Computed values

Compound; Symmetry; System; Functional; Result
tetragonal ZrAl; P4/mmm; -; PBE; "density of states within about 0.4 eV of the Fermi energy 0.721 states/eV per atom; polarization-averaged intraband plasma energy 5.249 eV; in-plane Drude plasma frequency 5.536 eV; Drude ħω_p (c-axis component) 4.621 eV; mean ρ_0 × λ over crystal directions 9.758 10⁻¹⁶ Ω m²; resistivity–mean free path product in the basal plane 8.671 10⁻¹⁶ Ω m²"
monoclinic Li2Pd2PtSN8; C2/m; -; PBE; E_f 0.8 eV atom⁻¹
zinc-blende hafnium(IV) carbide (110); F-43m; film 8.8 angstroms in thickness; r2SCAN; calculated band gap 0.2 eV
vacancy-ordered double perovskite cesium hexachlorotellurate(IV); -; (111) facet, film 6.0 angstroms in thickness; PBE; electron affinity χ 3.5 eV